Calculated properties

Formula  Space group  Case  Functional  Remark  Strontium-87 hyperfine tensor eigenvalue closest to zero [MHz]  ⁸⁷Sr A-tensor principal component (second largest in magnitude) [MHz]  ⁸⁷Sr hyperfine principal component A$_{zz}$ (largest in magnitude) [MHz]
HfO2  Pca21  Sr on Hf's site next to interstitial H, charge 0, spin 1/2, about C1 symmetry, nucleus: Sr with 7 O at 2.32 to 2.49 Å and 1 H at 2.41 Å, part of the defect, 2.32 Å from the atom with the most spin  DFT-HSE06  this charge is never the stable one; the electron may be partly the host's own; the isotropic part lacks core polarization  -13.4  -13.4  -34.8